[r2SCAN+rVV10] Bi4SiTe7 [P-3m1], (0001) plane strained biaxially by -0.75%: volume = 33.0 Å³ per atom
[r2SCAN] Ba2O7Sn2Sr [I4/mmm], external pressure of 5 GPa: volume = 14.6 Å³ per atom